Simulation summary

NaNdSe₂ [Fd3̄m, no. 227] | PBE | density 4.85 g/cm³
CaMgRh₂In₂ [P2₁/m, no. 11], NM calculation | r²SCAN | shear modulus 23 GPa | Young's modulus 63 GPa
MnReCl₆ [C2, no. 5] | r2SCAN+U | formation energy -1.16 eV per atom
copper cobalt sulfide [Fd3̄m, no. 227] | PBE | shear modulus 39 GPa | Young's modulus 104 GPa